DFT results

- VReFe4 (F-43m, No. 216): DFT-r2SCAN c44 108.3 GPa, highest spin moment of any atom 2.656 Bohr magnetons, ν_VRH 0.257, isotropic aggregate VP 5.566 km/s, vt (polycrystal) 3.183 km/s, Debye temperature from elastic constants 454.1 K
- Cu2Pt (P-3m1, No. 164): PET-OMat-S (machine-learned potential) c44 53.03 GPa, ν_VRH 0.324, isotropic aggregate VP 4.481 km/s, vt (polycrystal) 2.286 km/s, Debye temperature from elastic constants 321.8 K
- half-Heusler TiNiPb (F-43m, No. 216): DFT-PBEsol c44 55.32 GPa, ν_VRH 0.295, isotropic aggregate VP 4.583 km/s, vt (polycrystal) 2.471 km/s, Debye temperature from elastic constants 315.2 K
- CoNi2Sn3 (P-3m1), on the lattice of CoNi2Al3: PET-OMat-S (machine-learned potential) c44 81.53 GPa, ν_VRH 0.406, isotropic aggregate VP 6.833 km/s, vt (polycrystal) 2.713 km/s, Debye temperature from elastic constants 400.6 K
- TiAgAl3 (P3m1, No. 156): PET-MAD-S 1.6 (machine-learned potential) c44 41.38 GPa, ν_VRH 0.303, isotropic aggregate VP 5.974 km/s, vt (polycrystal) 3.176 km/s, Debye temperature from elastic constants 404.3 K
- Nb7Cu (I4/mmm): GFN1-xTB (tight binding) c44 47.51 GPa, ν_VRH 0.344, isotropic aggregate VP 4.209 km/s, vt (polycrystal) 2.055 km/s, Debye temperature from elastic constants 260.3 K
- Mg4Ta2Ni3Pd3 (P4/mmm, No. 123): PET-OMat-S (machine-learned potential) c44 77.75 GPa, ν_VRH 0.325, isotropic aggregate VP 4.412 km/s, vt (polycrystal) 2.248 km/s, Debye temperature from elastic constants 302.5 K
- Fe3Pt4Si (I4/mmm, No. 139), lattice fixed to that of Fe3Co4Si: DFT-PBEsol c44 -222.7 GPa, highest spin moment of any atom 2.369 Bohr magnetons
- CdScAu (P-62m, No. 189): PET-OMat-S (machine-learned potential) c44 41.90 GPa, ν_VRH 0.335, isotropic aggregate VP 3.706 km/s, vt (polycrystal) 1.847 km/s, Debye temperature from elastic constants 225.1 K
- ScTiP2 (R-3m, No. 166): MACE-MPA-0 (machine-learned potential) c44 123.5 GPa, ν_VRH 0.193, isotropic aggregate VP 8.039 km/s, vt (polycrystal) 4.960 km/s, Debye temperature from elastic constants 637.3 K
- Y3Pt2AuIn3 (P-62m, No. 189): SevenNet-l3i5 (machine-learned potential) c44 27.55 GPa, ν_VRH 0.384, isotropic aggregate VP 3.491 km/s, vt (polycrystal) 1.513 km/s, Debye temperature from elastic constants 180.3 K
- NiPbBr6 (R-3, No. 148): DFT-PBEsol c44 14.74 GPa, ν_VRH 0.343, isotropic aggregate VP 2.779 km/s, vt (polycrystal) 1.359 km/s, Debye temperature from elastic constants 151.2 K
- GaBP2 (P-4m2, No. 115), lattice fixed to that of GaBAs2: MACE-MPA-0 (machine-learned potential) c44 49.38 GPa, ν_VRH 0.189, isotropic aggregate VP 5.874 km/s, vt (polycrystal) 3.637 km/s, Debye temperature from elastic constants 451.2 K
- Ba4Mg3Cu (P4/mmm, No. 123): PET-OMAD-S (machine-learned potential) c44 11.80 GPa, ν_VRH 0.279, isotropic aggregate VP 2.825 km/s, vt (polycrystal) 1.565 km/s, Debye temperature from elastic constants 157.3 K
- RbLiCuSe2 (I-4m2, No. 119): SevenNet-0 (machine-learned potential) c44 9.41 GPa, ν_VRH 0.305, isotropic aggregate VP 2.759 km/s, vt (polycrystal) 1.461 km/s, Debye temperature from elastic constants 168.6 K
- RaSb2O6 (P-31m, No. 162): PET-MAD-S 1.6 (machine-learned potential) c44 42.73 GPa, ν_VRH 0.289, isotropic aggregate VP 4.769 km/s, vt (polycrystal) 2.599 km/s, Debye temperature from elastic constants 339.3 K